DFT-r2SCAN predicts that CaCo3Cu5 [P3m1] has a theoretical E_gap of 0.00 eV.
r²SCAN+rVV10 gives tetragonal Mo2Ba3O7 [I4/mmm] a max. atomic moment of 0.83 μ_B, a Js of 0.00 T and an energy of the lowest non-ferromagnetic order relative to the ferromagnetic state of -162 meV per magnetic atom.